r2SCAN+rVV10 on rev-vdW-DF2 geometries gives an ordered monolayer of the phosphonic acid C11H25O4P (R-PO(OH)2 → RPO3H* + ½ H2, R = 11-hydroxyundecyl) on clean molybdenum (110) surface (4.09 × 10¹⁴ molecules/cm², 2 per cell) (remark: not checked against measurements) a reaction energy per molecule (from the uncoated surface and the gas, negative if favourable) of -3.89 eV and a work function of the uncoated surface of 4.77 eV. HSE06 ΔSCF on r2SCAN+rVV10 geometries predicts that a surface Zr atom (bonded to 6 O, and to Cl of the adsorbate; 1.1 Å below the adsorbate-free surface's top heavy atom) beside the adsorbed product of the step O-H* + HfCl4 → O-HfCl3* + HCl on surface-hydroxylated m-ZrO₂(001) (7.5 OH_br/nm²) (coverage 0.93 × 10¹⁴ cm⁻²) (remark: its lab check passed, but had no case like this; the product may have lower forms; less sure for a transition metal in a compound) has a core-level Zr 3d5/2 binding-energy shift (relative to the substrate's own line) of -0.06 eV. optB88-vdW//rev-vdW-DF2 gives adsorbed AlH₂I on Al/Rh-terminated RhAl(110) (remark: the same calculation in rev-vdW-DF2 missed its lab check; a bond is so stretched that an adsorbate may be little more than its pieces; some starts fell apart, so it may be short-lived) an adsorption energy (negative if bound) of -3.03 eV and a formation energy (against Al(s), HI(g) and H2(g)) of -3.27 eV. HSE06 on r2SCAN+rVV10 geometries gives Pca2₁ HfO₂ with 12.5% Te on the cation sites (no applied stress, one quasirandom Hf₂₈Te₄O₆₄ supercell, single-domain homogeneous reversal by way of the T phase (P4_2/nmc)) (remark: not checked against measurements; the tetragonal structure is distorted) a switching barrier of 101.6 meV per formula unit. r2SCAN on HSE06 geometries predicts that P on Si's site next to interstitial C in 4H-SiC (space group P63mc) (4H polytype, charge 0, spin 1/2, on the hexagonal site of Si, about Cs symmetry, nucleus: C with 1 C at 1.40 Å and 3 Si at 1.83 to 1.88 Å, 1.4 Å from the atom with the most spin) has a net spin on the atom (in its Voronoi cell) of 0.117 electrons. r2SCAN-D4//ωB97X-D3(BJ) gives the gas-phase dissociative ionization e⁻ + HfCp2(OMe)2 → HfCp(OMe)2 + Cp⁺ + 2 e⁻ (remark: not checked against measurements) a thermochemical threshold energy at 0 K of 11.65 eV. HSE06 + Boltzmann transport with a constant mean free path predicts that monoclinic NbTe2 (space group C2/m) (r2SCAN structure, axes b < c < a) (remark: not checked against measurements; without dispersion, so weakly bound layers or chains may lie too far apart) has a transverse orbital magnetoresistance Δρ/ρ (averaged over three axes, with field times mean free path at 100 T nm) of 3.1 %, a transverse orbital magnetoresistance Δρ/ρ (averaged over three axes, with field times mean free path at 1000 T nm) of 62 %, a longitudinal orbital magnetoresistance Δρ/ρ (averaged over three axes, with field times mean free path at 100 T nm) of 2.2 % and a longitudinal orbital magnetoresistance Δρ/ρ (averaged over three axes, with field times mean free path at 1000 T nm) of 36 %. harmonic transition-state theory on rev-vdW-DF2 gives AlH(CH₃)₂* → AlH(CH₃)* + CH₃* on Al-terminated θ-CuAl₂(001) (remark: this method missed its lab check on barriers) a log10 of the forward rate constant in s⁻¹ (200 °C) of 9.7, a log10 of the forward rate constant in s⁻¹ (300 °C) of 10.0, a log10 of the forward rate constant in s⁻¹ (400 °C) of 10.2, a log10 of the backward rate constant in s⁻¹ (300 °C, per site at unit coverages) of 9.4 and a log10 of the reaction probability per collision from the gas (300 °C) of 0.0. r2SCAN+rVV10 gives CO2 adsorbed on hydroxylated rutile SnO2(110), with 4.7 terminal OH and 4.7 bridging OH per nm² (coverage 0.78 per nm², intact) a shortest hydrogen bond (O-H···O, from the surface's H to the acceptor) of 2.27 Å and a largest change in C-O bond length on adsorption of 0.002 Å. transition-state theory on optB88-vdW//r2SCAN+rVV10 (no better than guessing on published processes) gives the initial uptake of HfCl4 after the inhibitor trimethoxy(propyl)silane (100 Pa; a full layer wherever it stays) on a-Si₃N₄ with 4.3×10¹⁴ cm⁻² NH₂ and 4.3×10¹⁴ cm⁻² NH versus a-SiO₂ with 4.1×10¹⁴ cm⁻² OH (precursor pressure of 10 Pa) (remark: r2SCAN+rVV10 missed its lab check on sticking probabilities; first steps on ideal surfaces, not a film's selectivity; one patch of a glass that a learned potential made; the slab has a lower form; this approach missed its lab check on selectivity; uptake on Si3N4 may be too high) a log10 of the uptake rate on Si3N4 over that on SiO2 (150 °C) of 0.0, a log10 of the uptake rate on Si3N4 over that on SiO2 (250 °C) of 7.7 and a log10 of the uptake rate on Si3N4 over that on SiO2 (350 °C) of 7.3. transition-state theory on rev-vdW-DF2//r2SCAN+rVV10 gives bis(ethylcyclopentadienyl)ruthenium adsorbed on a full inhibitor layer of bis(dimethylamino)dimethylsilane (bound by SiMe2(NMe2)2 → SiC6H17N2* + ½ H2; 1.9 per nm²), less one molecule per cell, on bare Ru(0001) (1.57 nm² cell, gas at 10 Pa) (remark: not checked against measurements; with estimated vibrations) a log10 of the equilibrium fractional coverage by the intact molecule, ignoring reactions (250 °C) of -5.5. HSE06 on r2SCAN+rVV10 geometries predicts that tetragonal (P42/nmc) ZrO2 with Fe on 6.25% of the cation sites and compensating vacancies on 1.56% of the O sites (stress-free, one quasi-random Zr30Fe2O63 cell) (remark: not checked against measurements) has a calculated band gap (counting any defect levels) of 3.97 eV. ωB97X-D3(BJ) predicts that the gas-phase reaction Al(CH3CH(CH3)O)(CH3)2 + HOSiH2OSiH2OH → Al(OSiH2OSiH2OH)(CH3)2 + CH3CH(CH3)OH (second reactant: a molecular model of a pair of neighbouring silanols; surface modeled: silica) has a Al-O distance (reacting bond in the first reactant) of 1.70 Å, a Al-O Mayer bond order (reacting bond in the first reactant) of 1.14, a Hirshfeld charge on the Al in the first reactant of 0.61 e, a H-O distance (shorter reacting bond in the second reactant) of 0.96 Å, a H-O Mayer bond order (shorter reacting bond in the second reactant) of 0.94 and a H-O distance (longer reacting bond in the second reactant) of 0.97 Å. HSE06 on r2SCAN geometries predicts that the recoil ejection of F from the surface of chlorine-terminated silicon (100)-(2×1) with singly capped dimer atoms and 3.4 × 10¹⁴ cm⁻² of fluorine in place of chlorine (PKA: F with 1 F–Si bond to the surface, depth from topmost atom: 0.42 Å, direction: outward normal, cell: 1.18 nm², temperature: 0 K) (remark: the same calculation in r2SCAN missed its lab check on differences between elements' cohesive energies) has a frozen-atom removal energy (to take neutral F far away with every atom frozen) of 5.64 eV. r2SCAN-D4//ωB97X-D3(BJ) gives the gas-phase DI channel e⁻ + CFBrI₂ → 2e⁻ + CFBrI⁺ + I a thermochemical threshold energy at 0 K of 9.50 eV. BEEF-vdW on rescaled rev-vdW-DF2 geometries predicts that the O_Ni defect 1.7 Å beneath the Ni/Si-terminated (111) surface of NiSi (indexed with b < a < c, O off-site after relaxation) (remark: the same calculation in rev-vdW-DF2 missed its lab check on pure metals; metastable, as the impurity lies lower away from the site; reference state: a whole plane shifted sideways, so it may depend on the slab's size) has a segregation energy (from the like site 4.0 Å deep, negative if this site is favored) of -1.15 eV. ωB97X-D3(BJ) predicts that the prereaction complex for the ligand exchange InCl₃(g) + AlH(CH₃)₂(g) → InHCl₂(g) + Al(CH₃)₂Cl(g) (spin-zero state) has an entropy at 298 K and 1 bar relative to the separated reactants of -170.8 J/(mol K), a In-C distance (additional bond between the two reactants) of 2.25 Å, a In-C Mayer bond order (additional bond between the two reactants) of 0.63 and a total Hirshfeld charge on the first reactant's atoms of -0.07 e. ωB97M-V/SMD//B3LYP-D4 gives the aqueous oxidation of the In-N bond of InCl2(H2O)-NH2 (a cluster model of InN) by H2O2 (3 further explicit waters, etchant at 1 mol/L, multistep oxidation) (remark: this method missed its lab check; probably too high, as this functional overestimates saddles with a long O-O bond; includes the metal's uptake of water; the metal may hold too few waters) an electronic energy of the second transition state relative to the separated reactants (In-O forms, N-O forms, In-N breaks and O-O breaks) of 70.6 kJ/mol. r2SCAN ΔSCF gives an O atom (neighbours Zn at 1.97 Å (which has 3 O), Ga at 1.97 Å (5 O), Zn at 2.03 Å (4 O), In at 2.19 Å (6 O); 2.66 Å from the defect) at an O vacancy holding one H (charge -1; as H on metal; the missing O was bonded to 1 Ga and 2 Zn; nearest metals Zn at 1.6 Å, Zn at 1.7 Å, Zn at 2.1 Å, Zn at 2.2 Å and Zn at 3.3 Å) in amorphous multicomponent oxide with In, Ga and Zn cations in a mole ratio of 1:1:4 (remark: not checked against measurements; a learned potential made the glass; it may ionize in a larger cell; metals trap two of the electrons, and in HSE06 such forms are almost never as stable as charge +1; includes a lasting rearrangement of the glass; without the cell's charged background, about 0.2 eV higher per unit of positive charge) a core-level O 1s binding-energy shift (relative to its element's mean in the defect-free film) of -0.18 eV. CCSD(T)//ωB97X-D3(BJ) gives dissociative electron attachment to gas-phase MoH(CO) yielding H⁻ and Mo(CO) (remark: not checked against measurements) a thermochemical threshold energy at 0 K of 2.13 eV. RPA@PBEsol//r2SCAN+rVV10 predicts that OH on clean Cu(111) (non-dissociative adsorption, θ = 1.14 nm⁻²) has an adsorption energy (negative if bound) of -2.83 eV. LDA gives polar orthorhombic Hf₀.₅Zr₀.₅O₂ (space group 29) with cation-site Y at 6.25% and compensating O vacancies on 1.56% of the O sublattice (in-plane lattice fixed to the polar phase's (111) plane at +3% biaxial strain, most stable orientation of this phase, one Hf₁₅Zr₁₅Y₂O₆₃ special quasirandom structure) (remark: not checked against measurements) a shortest edge of the pseudocubic cell of 5.078 Å, a middle edge of the pseudocubic cell of 5.089 Å and a longest edge of the pseudocubic cell of 5.260 Å. PBEsol gives polar orthorhombic (Pca21) Hf0.5Zr0.5O2 with Ca on 3.12% of the cation sites and compensating vacancies on 1.56% of the O sites ((111) film at -1% biaxial strain, one quasi-random Zr16Hf15CaO63 cell, single domain, axis 1 the long one and 3 along the polarization as counted from fluorite) (remark: not checked against measurements) an elastic constant C44 of 83 GPa, an elastic constant C55 of 83 GPa and an elastic constant C66 of 118 GPa. r2SCAN predicts that InP (F-43m) with Si on 6.25% of the In sites (1.2×10²¹ cm⁻³) (periodic array of neutral dopants, at the undoped r2SCAN+rVV10 lattice, no spin-orbit coupling) (remark: not checked against measurements) has a Fermi level above the conduction band edge (undoped host with as many electrons in rigid bands) of 1.031 eV and a density of states at the Fermi level (undoped host with as many electrons in rigid bands) of 7.6e+21 per eV per cm³.